Computed values

DFT-PBE run on MnNi2Ge2 [Cmcm] (remark: doubtful) finished: density of states within about 0.2 eV of the Fermi level = 1.421 states/eV per atom
DFT-PBE run on HfPtSi2 [Pmn21], (100) surface, 6.2 Å film finished: density of states within about 0.2 eV of the Fermi level = 0.445 states/eV per atom
DFT-r2SCAN run on Cu3Au-type Pb₃Na finished: density of states within about 0.2 eV of the Fermi level = 0.487 states/eV per atom
RPBE run on Pt2GeSi, (100) film, about 7 Å thick (on the ordered crystal's own axes), with Ta for the outermost Ge finished: density of states within about 0.2 eV of the Fermi level = 0.419 states/eV per atom
DFT-PBE run on FeTi2S4 [C2/m], (001) surface, 10.0 Å film (remark: doubtful) finished: density of states within about 0.2 eV of the Fermi level = 0.567 states/eV per atom
DFT-PBE run on TiH₂, slab cut parallel to the (101) plane, approx. thickness 8 Å, O instead of the outermost H (remark: doubtful) finished: density of states within about 0.2 eV of the Fermi level = 0.361 states/eV per atom
DFT-PBE run on TaNbCP [P-6m2] finished: density of states within about 0.2 eV of the Fermi level = 0.517 states/eV per atom, mean Fermi velocity = 4.790 10⁵ m/s, shear modulus (Hill average) = 45.49 GPa, Young's modulus (Hill average) = 125.7 GPa, elastic constant C11 = 229.1 GPa, elastic constant C12 = 208.2 GPa
DFT-PBEsol run on InBi [F-43m] (remark: doubtful) finished: density of states within about 0.2 eV of the Fermi level = 0.126 states/eV per atom
DFT-PBEsol run on TaTiGe₂Si₂(110) surface [F222], 8.5 Å thick layer finished: density of states within about 0.2 eV of the Fermi level = 0.611 states/eV per atom
DFT-PBEsol run on W, (110) film, about 11 Å thick, with Mo for the outermost W finished: density of states within about 0.2 eV of the Fermi level = 0.784 states/eV per atom
vdW-DF-cx run on Ni₂B(101) surface [I4/mcm], 6.4 Å thick layer finished: density of states within about 0.2 eV of the Fermi level = 0.655 states/eV per atom
DFT-PBEsol run on B2 RuTi(110) surface [Pm-3m], 10.9 Å thick layer finished: density of states within about 0.2 eV of the Fermi level = 0.716 states/eV per atom